DFT results

ordered YSc0.5In0.5N2(110) slab in P4mm, no. 99, 11.9 Å thick film by DFT-PBEsol => ionization potential 3.56 eV
monoclinic AlNbO4 in C2/m, (100) surface, 5.8 Å film by DFT-PBE => ionization potential 7.48 eV